AlEt3 adsorbed on fluorinated rutile SnO2(110), with 4.7 terminal F and 4.7 bridging F per nm², coverage 0.78 per nm², reacted: its Al on 2 F, rearranged, and in the adsorbate 1 Al-C bond opened and 1 C-C bond formed by r2SCAN+rVV10 (remark: electrons probably enter the slab's conduction band, so it's sensitive to the cell and method) → net Bader charge on the adsorbate's original atoms 1.84 e, vacuum level shift on adsorption -3.14 eV